CuZn in Pm-3m (on the lattice of AuZn) was studied in DFT-PBE (remark: without LO-TO splitting), where its highest Γ-point phonon frequency equals 102 cm⁻¹.
Within PET-MAD-S 1.6 (machine-learned potential), PtInSn in F-43m, no. 216 is found to have a lowest optical phonon frequency at Γ (imaginary shown as negative) of 129.3 cm⁻¹.
In4AlGaSe3S3 in Cm (+2% biaxial strain in the (001) plane) was studied in PBE+D3(BJ), where its longest Se–neighbour distance in the first coordination sphere equals 2.694 Å and its ε$_{zz}$ (z normal to the (001) plane) equals -4.416 %.
Mn9InGa2 in P-62m (+2% biaxial strain in the (0001) plane, other dimensions held) was studied in SCAN, where its total magnetic moment per atom equals 2.34 Bohr magnetons per atom.
A 2D sheet of TiSnS$_{4}$ was studied in DFT-r2SCAN, where its E$_{vac}$ − E$_{CBM}$ equals 6.40 eV.
In the lab, Au2Pb (Fd-3m) shows a = 7.91 Å (C15 (Cu2Mg type)). Within DFT-PBEsol, cubic Laves phase Au$_{2}$Pb is found to have an a of 7.951 Å, a calculated density of 15.89 g/cm³, a mean nearest-neighbor separation of 2.973 Å, a shortest Au–neighbor distance in the first coordination shell of 2.811 Å and a longest Au–neighbour distance in the first coordination sphere of 2.811 Å.
Within DFT-PBE, ZrWTe$_{8}$ in P422, no. 89 is found to have a formation energy of -0.27 eV atom⁻¹.
Ta$_{3}$NbSe$_{16}$I$_{2}$ in F222, no. 22 was studied in PBE0@PBE (remark: doubtful: the step to a band edge, which was taken from another method's bands, may not hold here), where its calculated bandgap energy equals 0.90 eV.
GaAl$_{2}$P$_{2}$As in Imm2, no. 44 was studied in HSE06@PBE, where its calculated bandgap energy equals 2.15 eV.
InAl$_{2}$Sb$_{2}$As in P3m1, no. 156 was studied in DFT-PBEsol, where its formation energy equals -0.15 eV atom⁻¹.
Within DFT-r2SCAN, Pb$_{3}$HfTi$_{2}$O$_{9}$ in Cmmm, no. 65 (at 3 GPa) is found to have an a of 5.629 Å, a b-axis length of 16.87 Å, a length of lattice vector c of 4.003 Å, a calculated density of 9.086 g/cm³, a mean nearest-neighbor separation of 2.086 Å and a shortest O–neighbor distance in the first coordination shell of 1.900 Å.
HfZrTi$_{2}$O$_{8}$ in C222, no. 21 (+2% biaxial strain in the (100) plane, other dimensions held) was studied in DFT-r2SCAN (remark: doubtful), where its m$_{e}$* equals 0.90 m_e.